Within r2SCAN+U, CoSO4 (space group P3121) is found to have a m_h* (∥ c) of 21 m_0.

Within r2SCAN+rVV10, orthorhombic BaLaNiSe3 (space group Cmcm, orthorhombic) is found to have a hole mass along the a-axis of 0.99 m_0, a m_h* (∥ c) of 2.0 m_0 and a hole mass along the b-axis of 6.0 m_0.